Computed values

Crystal	Space group	System	Method	Remark	Result
trigonal LaYCN2O2	P3m1, #156	at p = 20 GPa	SevenNet-l3i5 (machine-learned potential)	-	volume 13.5 Å³/atom
orthorhombic La2Rh	Pnnm, #58	-	BLYP	-	volume 35.1 Å³/atom
Hf2N2S	P63/mmc	-	PBEsol	-	static dielectric constant 20.1
MgSO4	Pmn21	-	optB86b-vdW	-	theoretical smallest direct gap 6.027 eV
BeCu2Br4	I-42m	-	SCAN+rVV10	-	volume 22.9 Å³/atom
rhombohedral Cs3SbF6	R3, #146	-	PBEsol	-	static dielectric constant 9.7
rhombohedral Ge4SSeTe2	R3m, #160	-1.5% biaxial strain parallel to (0001), zero out-of-plane strain	HSE12s	-	theoretical smallest direct gap 0.833 eV; energy relative to the unstrained cell 4.601 meV/atom; mean in-plane stress, positive in tension -2.054 GPa
rhombohedral BaCa3Si8	R32, #155	-	HSE06	-	shear modulus (Hill average) 29.94 GPa; Young's modulus (Hill average) 77.88 GPa; highest zone-centre vibration of the computed cell 448.0 cm⁻¹; energy of mixing from BaSi2 and CaSi2 in the P4332 structure 7.290 meV/atom; Poisson's ratio (Hill average) 0.301; longitudinal speed of sound in a polycrystal 5.943 km/s
orthorhombic KNaAu2Se2	Amm2, #38	-	DD-r²SCANH	-	theoretical smallest direct gap 3.530 eV
CrZrAs2	P-3m1	-	PBEsol	-	transverse speed of sound in a polycrystal 3.210 km/s; elastic Debye temperature 406.6 K
tetragonal ZnHg4Se5	I-4, #82	-	MACE-MPA-0 (machine-learned potential)	without LO-TO splitting	highest zone-center phonon 180 cm-1
hexagonal Fe3GaPb2	P6/mmm, #191	-	HSE06	-	theoretical band gap 0.00 eV
hexagonal Ta2BP	P6_3/mmc, #194	-	PET-OMAD-S (machine-learned potential)	-	elastic constant C44 199.5 GPa; Poisson's ratio (Hill average) 0.235; longitudinal speed of sound in a polycrystal 5.742 km/s; transverse speed of sound in a polycrystal 3.379 km/s; elastic Debye temperature 465.1 K
tetragonal KGaTe2	I-42d, #122	-	PET-OMat-S (machine-learned potential)	-	formation energy -0.68 eV/atom
SrMgO2	P4/nmm	on the lattice of BaMgO2	DD-RSH-CAM	-	theoretical band gap 5.59 eV
Pt5AuIn2	I4/mmm	-	r2SCAN	doubtful: the average over energy may be far from the value at the Fermi level itself, and can even change the other way	density of states within about 0.2 eV of the Fermi level 0.516 states/eV per atom
B7P2As3Sb2	R3m	+3.6% biaxial strain in the (11-20) plane, other dimensions held	PBEsol	without LO-TO splitting	highest zone-center phonon 703 cm-1
tetragonal Hf4NiGa	I422, #97	-	PBEsol	-	shear modulus (Hill average) 28.94 GPa; Young's modulus (Hill average) 80.96 GPa; elastic constant C11 187.0 GPa; elastic constant C12 113.3 GPa; elastic constant C13 114.2 GPa; elastic constant C33 149.0 GPa
tetragonal Ca4Cu4SbAs3	I4mm, #107	at p = 20 GPa	r²SCAN+D4	-	volume 16.6 Å³/atom
Ta2CSn	R-3m	-	PBEsol	-	density of states within about 0.2 eV of the Fermi level 0.563 states/eV per atom; mean Fermi velocity 5.433 10⁵ m/s; elastic constant C11 290.3 GPa; elastic constant C12 131.7 GPa; elastic constant C13 129.5 GPa; elastic constant C33 278.4 GPa
NbMoSSe3	P3m1	-	GFN1-xTB (tight binding)	doubtful: it relaxed to a cell whose proportions differ from the given one's by over 8%	volume 18.2 Å³/atom
HfNb3Sn2	Amm2	-	PET-OMat-S (machine-learned potential)	-	formation energy -0.18 eV/atom
SrH2CdO2Cl2	P3m1	-	mBEEF	-	formation energy -1.78 eV/atom
delta-Pd2Al3	P-3m1, #164	(11-20) plane strained biaxially by +1%	SCAN	-	density of states within about 0.2 eV of the Fermi level 0.215 states/eV per atom; energy relative to the unstrained cell 2.509 meV/atom; mean in-plane stress, positive in tension 2.677 GPa